First-principles data

| formula | symmetry | system | theory | remark | result |
|---|---|---|---|---|---|
| RhNaRb2Cl6 (10-10) | P-3m1, no. 164 | t_film = 12.0 Å | PBEsol | - | VBM depth below vacuum 5.18 eV |
| In4Ba9N | P-1, no. 2 | neutral Ba-site vacancy (VBa) (3-fold site), 28-site supercell, all Δμ = 0 relative to the elemental phases | r2SCAN+SOC | doubtful: it includes the strain energy of another functional's geometry | E_form 1.62 eV |
| In3Al2P3Sb2 | Cm | - | HSE06 | - | calculated largest spacing between adjacent energy levels near the Fermi level 1.155 eV; calculated E_gap (HOMO-LUMO) 1.155 eV |
| MoTa2Ti (0 1 0) | Immm, no. 71 | t_film = 9.2 Å | r2SCAN | - | density of states N(E) averaged over approximately E_F ± 0.2 eV 0.998 states/eV per atom |
| In6P2As3Sb | C2, no. 5 | neutral Sb on the P site (SbP) (site 1 of 2), 36-atom supercell | r2SCAN | - | mean radial displacement of the defect's first coordination shell (positive outward) 0.184 Å; maximum change in position of a host atom 0.193 Å |
| Co2PdSi2 | P4/mbm | (100) surface, 6.6 Å film | PBEsol+DMFT | - | calculated VBM–CBM gap 0.00 eV |
| CoRu5Nb3Ta | Cm, no. 8 | - | PET-OMat-S (machine-learned potential) | - | isotropic shear modulus μ (Hill approximation) 92.40 GPa; Hill Young's modulus E_H 245.4 GPa; maximum zone-centre phonon frequency ω_max of the modelled cell 237.6 1/cm; alloy formation enthalpy from the C2/m parent compounds Nb4Ru5Co and Ta4Ru5Co -4.510 meV/atom; Poisson's ratio (Voigt–Reuss–Hill average) 0.328; polycrystalline longitudinal sound velocity 5.706 km s⁻¹ |
| Nb3Ta8 (1 0 0) | C2/m, no. 12 | t_film = 7.7 Å | r2SCAN | - | mean nearest-neighbour (NN) spacing 2.699 Å; separation of the film's two opposite outermost atomic planes 6.390 Å; minimum interatomic distance 2.615 Å |